Simulation summary

PtSeO3 (space group P21/m) by r2SCAN+rVV10 -> m_e* at 17° from a 1.0 mₑ, electron effective mass along [010] 2.5 mₑ, effective electron mass at 17° to the ab-plane normal 4.7 mₑ